cyclo[C(CH(CH₃)₂)CH₂CH₂CH(CH₃)CHCH]_ad → cyclo[C(CH(CH₃)₂)CH₂CH₂C(CH₃)CHCH]_ad + H_ad on the (0001) surface of Ru was studied in harmonic transition-state theory on optB88-vdW//rev-vdW-DF2 (remark: the same calculation in rev-vdW-DF2 missed its lab check on barriers), where its log10 of the forward rate constant in s⁻¹ (200 °C) equals 7.2, its log10 of the forward rate constant in s⁻¹ (300 °C) equals 8.4, its log10 of the forward rate constant in s⁻¹ (400 °C) equals 9.2 and its log10 of the backward rate constant in s⁻¹ (300 °C, per site at unit coverages) equals 6.7.